Computed values

## hexagonal La₂O₃ (P-3m1, No. 164), F(O)–Ge(La) pair, charge +1, spin 1/2, on the O site with 6 La at a mean 2.73 Å, about Cs symmetry, nucleus: F with 5 La at 2.54 to 2.91 Å, part of the defect, 3.3 Å from the atom with the most spin
hybrid DFT (HSE06) results
remark: this charge is never the stable one; in a test radical the isotropic part was over 25% off the all-electron value
smallest-magnitude ¹⁹F HFC tensor principal component: 29.5 MHz
¹⁹F hyperfine A-tensor eigenvalue with the second-largest absolute value: 29.6 MHz
principal fluorine-19 hyperfine coupling of greatest magnitude: 49.0 MHz
core-polarisation correction to a_iso(¹⁹F): -2.86 MHz

## GaN, Mg(Ga)–Fᵢ pair, charge -1, spin 1/2, about Cs symmetry, nucleus: F with 1 Mg at 1.85 Å, part of the defect, 2.18 Å from the atom with the most spin
hybrid DFT (HSE06) results
remark: in a test radical the isotropic part was over 25% off the all-electron value
smallest-magnitude ¹⁹F HFC tensor principal component: 126 MHz
¹⁹F hyperfine A-tensor eigenvalue with the second-largest absolute value: 128 MHz
principal fluorine-19 hyperfine coupling of greatest magnitude: 583 MHz
core-polarisation correction to a_iso(¹⁹F): -102 MHz

## HfZrO₄ (Pc, No. 7), F(O)–F(O) pair, polar orthorhombic phase, Hf and Zr in alternate (001) planes, charge -1, spin 1/2, on the O site with 1 Hf and 2 Zr at a mean 2.11 Å and the O site with 1 Hf and 2 Zr at a mean 2.11 Å, about C1 symmetry, nucleus: F with 1 Hf at 2.11 Å and 2 Zr at 2.14 to 2.32 Å, part of the defect, 2.32 Å from the atom with the most spin
hybrid DFT (HSE06) results
remark: this charge is never the stable one; in a test radical the isotropic part was over 25% off the all-electron value
smallest-magnitude ¹⁹F HFC tensor principal component: 16.5 MHz
¹⁹F hyperfine A-tensor eigenvalue with the second-largest absolute value: 19.8 MHz
principal fluorine-19 hyperfine coupling of greatest magnitude: 84.9 MHz
core-polarisation correction to a_iso(¹⁹F): -8.59 MHz

## cubic Y₂O₃ (Ia-3, No. 206), F(O)–Hf(Y) pair, charge -2, spin 1, on the Y site with 6 O at a mean 2.28 Å, about C1 symmetry, nucleus: F with 4 Y at 2.28 to 2.43 Å and 3 O at 2.56 to 2.61 Å, part of the defect, 4.16 Å from the atom with the most spin
hybrid DFT (HSE06) results
remark: in a test radical the isotropic part was over 25% off the all-electron value
smallest-magnitude ¹⁹F HFC tensor principal component: 15.4 MHz
¹⁹F hyperfine A-tensor eigenvalue with the second-largest absolute value: 16.4 MHz
principal fluorine-19 hyperfine coupling of greatest magnitude: 27.3 MHz
core-polarisation correction to a_iso(¹⁹F): -1.73 MHz